DFT-r2SCAN predicts that Sr₃ZnIn (Cmcm) has an energy of formation of -0.31 eV/atom.
r²SCANh predicts that BaGa₂GeSe₆ (P1) has an energy of formation of -1.02 eV/atom.
DFT-HSE06 predicts that Sr6CeO8 (Fm-3m) has an energy of formation of -2.90 eV/atom.
r²SCAN+rVV10 gives Sr₂Ga₃ (Cmcm) an energy of formation of -0.56 eV/atom.
DFT-r2SCAN predicts that Sc₄Ga₃Sn (Imm2) has an energy of formation of -0.67 eV/atom.
DFT-r2SCAN gives La₃BeCrS₇ (P6₃) an energy of formation of -1.98 eV/atom.
DFT-r2SCAN gives Pr₅Sn₃ (I4/mcm) an energy of formation of -0.81 eV/atom.
r²SCAN+U predicts that Li₅Fe₇O₁₂ (C2) has an energy of formation of -1.84 eV/atom.
DFT-r2SCAN gives Rh2ZrSi (Cmcm) an energy of formation of -1.03 eV/atom.
HSE06+D3 gives Ba2HfS4 (I4/mmm) an energy of formation of -2.24 eV/atom.
DFT-r2SCAN gives CoOs (Pmma) an energy of formation of 0.19 eV/atom.
As measured, CaGeO3 (P-1) has a formation enthalpy of -2.6642 eV/atom (triclinic, 298 K). DFT-HSE06 gives CaGeO3 wollastonite (P-1) an energy of formation of -2.40 eV/atom.
DFT-r2SCAN gives ScMn2 (Cmcm) an energy of formation of -0.13 eV/atom.
r²SCAN+U predicts that Ni2V2O7 (P21/c) has an energy of formation of -1.99 eV/atom.
DFT-r2SCAN predicts that NaTc₃As₂ (P6/mmm) has an energy of formation of 0.14 eV/atom.
DFT-r2SCAN gives ZrMo₂Al₄ (I4/mmm) an energy of formation of -0.41 eV/atom.
DFT-HSE06 predicts that CuGaSiSe4 (I-4) has an energy of formation of -0.57 eV/atom.
Experimentally, Ag2S (acanthite, P21/c) has a formation enthalpy of -32.6 kJ/mol (298.15 K). HSEsol gives Ag₂S (Cmcm) an energy of formation of -0.12 eV/atom.
DFT-r2SCAN predicts that Nb₂Zn₃Al (P6₃/mmc) has an energy of formation of -0.33 eV/atom.
DFT-r2SCAN gives LaSc₃Se₆ (P2₁/m) an energy of formation of -2.04 eV/atom.
When NaAs (P212121) is measured, the formation enthalpy is -96.2 kJ/mol, or -0.499 eV/atom (single crystal, 298.15 K). DFT-r2SCAN gives NaAs (P2₁2₁2₁) an energy of formation of -0.51 eV/atom.
DFT-r2SCAN gives HfOsSi (Ima2) an energy of formation of -0.91 eV/atom.
DFT-r2SCAN gives Ge5Te6 (C2/c) an energy of formation of -0.01 eV/atom.
DFT-r2SCAN predicts that MnPd4Au4 (I4/mmm) has an energy of formation of -0.24 eV/atom.
DFT-r2SCAN gives Y₄InN₃ (P6₃/mmc) an energy of formation of -1.60 eV/atom.
DFT-r2SCAN predicts that SrAg₂Au₄ (I4/mmm) has an energy of formation of -0.39 eV/atom.
r²SCAN+U gives CuGeO₃ (R-3) an energy of formation of -1.43 eV/atom.
DFT-r2SCAN gives SrCa3O4 (R-3m) an energy of formation of -3.14 eV/atom.
r²SCAN+rVV10 gives Ba₃BiO (Pm-3m) an energy of formation of -1.75 eV/atom.
DFT-r2SCAN predicts that Fe₁₃Co₃ (P4/mmm) has an energy of formation of -0.10 eV/atom.
HSE06+D3 gives AuAsS (P2₁) (NSP calculation) an energy of formation of 0.03 eV/atom.
DFT-r2SCAN predicts that ZrIn (P4/mmm) has an energy of formation of -0.43 eV/atom.